| compound | case | theory | remark | mean H-Ge ICOHP for added hydrogen bonded to 1 Ge [eV] | ⟨ICOBI⟩(H–Ge), added H, CN_Ge = 1 |
|---|---|---|---|---|---|
| Ge(111) terminated with 1 ML H (one per top Ge atom) and loaded with 0.8 HCl/nm² | simulation cell with a 1.25 nm² cross-section parallel to the surface | r2SCAN+rVV10 | a rebuilt layer, which a real surface needn't reach; from a provisional projection | -5.88 | 0.86 |